Calculated properties

compound & symmetry & system & method & remark & result \\
\hline
TaV2Mn3 & P4/mmm & - & DFT (PBEsol) & - & DOS near E$_F$ (about ±0.4 eV) 0.512 states/eV per atom \\
Zr2TiGa2 & C2/m & Ta substituting for Ti, 1 in 7 & N12 & doubtful: it includes the strain energy of another functional's geometry & ΔE$_{sub}$ 0.47 eV \\
C40 tantalum disilicide(11$\bar{2}$0) surface & P6$_4$22 & d$_{slab}$ = 5.6 Å & DFT-LDA & doubtful: it includes the strain energy of another functional's geometry & surface formation energy 2.79 J/m² \\
Mn5Si3-type Zr5Si3 & P63/mcm & Sn substituting for Si, 1 in 12 & DFT (r2SCAN) & - & DOS near E$_F$ (about ±0.4 eV) 0.494 states/eV per atom \\
MgZr$_2$Ti(110) surface & P4/mmm & d$_{slab}$ = 6.4 Å & HISS & - & work function Φ 3.65 eV \\
GdRhSi(110) surface & Pnma & d$_{slab}$ = 3.7 Å & DFT (PBEsol) & - & surface formation energy 1.78 J/m² \\
Li3Tl & Fm-3m & Ge substituting for Tl, 1 in 8 & r2SCAN+SOC & - & DOS near E$_F$ (about ±0.4 eV) 0.358 states/eV per atom \\
L12 CrPt3 & Pm-3m & Au substituting for Cr, 25% Au & v2-sregTM & - & DOS near E$_F$ (about ±0.4 eV) 1.081 states/eV per atom; spin polarization ratio near the Fermi energy 39.76 %; total spin moment per cell 7.487 μ_B; maximum local spin moment 2.654 μ_B \\
Ba$_2$Pt$_3$PdGa$_4$ & C222 & substitutional lead impurity at the gallium site (site 2 of 3), 1 out of 12 & DFT (PBEsol) & - & unit-cell edge length a 6.365 Å; b-axis length 6.401 Å; cell parameter along the c axis 10.23 Å; average distance from the impurity site to the 4 nearest atoms 2.759 Å; change in cell volume per atom 1.871 % \\
NpN & Fm-3m & (001) surface, 4.8 Å film & DFT (r2SCAN) & - & DOS near E$_F$ (about ±0.2 eV) 1.260 states/eV per atom; spin polarization ratio near the Fermi energy 94.11 %; maximum local spin moment 3.706 μ_B \\
BaAu6Si8 & R-3 & neutral Ne interstitial, 30-atom cell, from the pure elements & TM & doubtful: it includes the strain energy of another functional's geometry & E$_f$ 2.41 eV \\
In$_2$Ga$_3$As$_2$Sb$_3$(100) surface & Imm2 & d$_{slab}$ = 4.3 Å & rev-vdW-DF2 & - & E$_{vac}$ − E$_{VBM}$ 4.66 eV \\
CeNi$_2$As$_2$(100) surface & P4/nmm & d$_{slab}$ = 8.3 Å & hybrid DFT (HSE06) & doubtful: it includes the strain energy of another functional's geometry & surface formation energy 1.07 J/m² \\
Si3Ge2Sn & I-4m2 & (100) surface, 8.0 Å film, hydrogen-capped & MS-B86bl & - & E$_{vac}$ − E$_{VBM}$ 4.36 eV \\
Nb$_3$MoRu$_2$ & - & (010) slab, thickness ≈ 13 Å, indexed as {110} in the underlying cubic cell, Rh substituted for the outermost Ru & BLYP & - & DOS near E$_F$ (about ±0.2 eV) 0.773 states/eV per atom \\
Mg$_7$In$_2$(10$\bar{1}$1) surface & P$\bar{3}$1m & d$_{slab}$ = 8.1 Å & DFT (r2SCAN) & - & average distance from each atom to its closest neighbor 2.987 Å; height difference between the highest and lowest nuclei in the film 6.187 Å; closest atom–atom distance 2.937 Å \\
wurtzite-stannite Cu2HgGeS4 & Pmn21 & Ga substituting for Ge, 1 in 4 & TM & doubtful: it includes the strain energy of another functional's geometry & ΔE$_{sub}$ -0.58 eV \\
MnPd$_2$O$_6$ & P$\bar{3}$1m & 2D slab, 2-layer slab & HSE12 & - & E$_{vac}$ − E$_{VBM}$ 9.47 eV \\
Na3TeF & R-3m & As substituting for Te, 1 in 7 & DFT (r2SCAN) & - & ΔE$_{sub}$ 2.66 eV \\
ZrTi$_2$In$_5$ & I4/mmm & neutral indium vacancy defect (next to 6 In, 4 Ti and 2 Zr), vs. pure elements, 32 atoms/cell & hybrid DFT (HSE06) & doubtful: it includes the strain energy of another functional's geometry & E$_f$ 2.10 eV \\
face-centered cubic palladium & - & titanium substitutional, 1 out of 27 & r2SCAN+SOC & - & DOS near E$_F$ (about ±0.4 eV) 1.397 states/eV per atom \\
Pb3Sn2S4Se & I4mm & (100) surface, 8.3 Å film & DFT (PBEsol) & - & E$_{vac}$ − E$_{VBM}$ 4.35 eV \\
TiPdSi & Pnma & substitutional indium impurity at the silicon site, 1 out of 8 & r2SCAN+D3(BJ) & - & ΔE$_{sub}$ 2.25 eV \\
Nb$_2$V$_2$C$_3$ & C2/m & - & DFT (PBEsol) & without LO-TO splitting & highest phonon wavenumber at q = 0 (without LO–TO splitting) 721 cm-1 \\